## EuFCl (P4/nmm, No. 129), under uniaxial strain of +1% in the [001] direction
DFT (r2SCAN) results
mean atomic volume: 19.3 Å3/atom

## carbon dioxide (P42/mnm, No. 136), initial structure: P41212
HSE06+D3 results
remark: doubtful: two programs disagree under rVV10
length of lattice vector a: 4.344 angstrom

## CsRbRhCl4Br2 (I-4m2, No. 119)
PET-OMat-S (machine-learned potential) results
mean atomic volume: 32.2 Å3/atom

## NaLa2O3H (Immm)
DFT (r2SCAN) results
orientationally averaged effective hole mass (harmonic average): 2.682 mₑ

## Nb2SiC (P63/mmc, No. 194)
DFT-PBEsol results
ΔH_f: -0.65 eV per atom

## Ir2ZnGa (Fm-3m)
PET-MAD-S 1.6 (machine-learned potential) results
mean atomic volume: 13.5 Å3/atom

## Ti2Mo2C3 (R-3m, No. 166)
PET-OMat-S (machine-learned potential) results
C44: 37.42 GPa
Hill-averaged Poisson ratio: 0.347
polycrystalline longitudinal elastic wave velocity v_l: 6.482 km s⁻¹
transverse sound velocity v_t of the polycrystalline aggregate: 3.139 km s⁻¹
Debye temperature from elastic constants: 465.3 K

## Ni2AgAl4 (R-3m)
DFT-PBEsol results
C33: 181.8 GPa
C44: 45.88 GPa
Hill-averaged Poisson ratio: 0.386
polycrystalline longitudinal elastic wave velocity v_l: 5.178 km s⁻¹
transverse sound velocity v_t of the polycrystalline aggregate: 2.230 km s⁻¹
Debye temperature from elastic constants: 299.8 K